Calculated properties

| crystal | space group | system | functional | remark | result |
|---|---|---|---|---|---|
| Ga7AlP8 | F-43m, #216 | interstitial Al diffusion, ion charge: 3, path: the easiest | r2SCAN on a learned potential's paths | - | activation energy for migration 1.23 eV |
| bixbyite indium sesquioxide | - | interstitial Cu diffusion, +1 charge state | HSE06 | - | E_mig for 3D diffusion 0.30 eV |
| CaF2 | Fm-3m | Ag migration by the interstitial mechanism, fluorite-type, charge +1 | HSE06 | r2SCAN's barrier changed by -0.33 eV from the smaller supercell to the larger, so it may not be converged in the cell's size | E_mig for 3D diffusion 2.06 eV |
| Si2N2O | Cmc21 | Cr migration by the interstitial mechanism, orthorhombic, charge +2, unpaired electrons: 4 | HSE06 | - | [0 0 1] migration barrier 0.28 eV |
| hcp titanium | - | diffusion of the Ge(Ti)-V(Ti) complex | r2SCAN | - | E_mig within the (0 0 1) plane 0.93 eV; maximum E_saddle among steps that move the dopant 0.93 eV; upper-bound migration barrier for 3D percolation 1.32 eV; activation energy of the diffusion coefficient 3.12 eV; energy of vacancy formation 2.34 eV; solute-vacancy binding energy (positive = attractive) 0.15 eV |
| zinc-blende boron arsenide | - | interstitial Ag diffusion, +1 charge state | RPA+ on r2SCAN's orbitals | this method missed its lab check | barrier to long-range migration in 3D 1.13 eV |
| corundum aluminium oxide | - | diffusion of the C(O)-V(O) complex, neutral | RPA+ on r2SCAN's orbitals | this method missed its lab check | barrier to long-range migration in 3D 3.01 eV |
| hcp ruthenium metal | - | diffusion of the Ni(Ru)-V(Ru) complex | r2SCAN | - | E_mig for 3D diffusion 2.10 eV; maximum E_saddle among steps that move the dopant 1.75 eV; activation energy of the diffusion coefficient 4.84 eV; energy of vacancy formation 2.89 eV; solute-vacancy binding energy (positive = attractive) 0.16 eV |
| zinc-blende ZnTe | - | interstitial Cl diffusion, -1 charge state | RPA+ on HSE06's orbitals | this method missed its lab check | barrier to long-range migration in 3D 1.06 eV |
| rutile stannic oxide | - | interstitial Mg diffusion, +2 charge state | CCSD(T) embedded in RPA+ | this method missed its lab check | [0 0 1] migration barrier 0.29 eV |
| monoclinic zirconium oxide | - | diffusion of the Al(Zr)-V(Zr) complex, -5 charge state | r2SCAN | The guest and the vacancy have formal charges of one sign, so they may repel, and be kept together only by the definition | [0 0 1] migration barrier 1.85 eV; maximum E_saddle among steps that move the dopant 1.29 eV; upper-bound migration energy Em parallel to the (1 0 0) plane 2.25 eV; upper-bound migration barrier for 3D percolation 3.13 eV |
| Y2O3 | - | Y migration by the vacancy mechanism, bixbyite, charge -3 | RPA+ on HSE06's orbitals | not checked against measurements | migration energy for a single jump over the second-shortest distance (3.53 Å) 2.98 eV |